DFT results

CaSe3 in Aea2, no. 41 (at the lattice parameters of CaS3) was studied in ωB97X (remark: doubtful), where its computed smallest direct gap equals 5.313 eV.